crystal  space group  system  theory  remark  calculated E_LUMO − E_HOMO [eV]
chalcopyrite copper indium selenide  -  substitutional Sb impurity at the Se site, 1/16 substitution  r²SCAN+D3(BJ)-ATM  -  0.000
cubic tungstic oxide (WO3)  Pm-3m, No. 221  substitutional Ga impurity at the W site, 1/8 substitution  DD-RSH-CAM  doubtful: the k-mesh, or the interpolation on it, may be too coarse  0.460